{"compound": "Ti2Rh", "space_group": "I4/mmm", "system": "-2.4% biaxial strain in the (001) plane", "method": "r2SCAN meta-GGA", "average vF [10⁵ m/s]": 4.717, "energy difference ΔE with respect to the unstrained lattice [meV/atom]": 16.98, "average in-plane stress (σxx + σyy)/2 (tensile > 0) [GPa]": -7.421}
{"compound": "Nb2CN", "space_group": "P3m1", "method": "TPSS", "remark": "doubtful", "average vF [10⁵ m/s]": 3.260}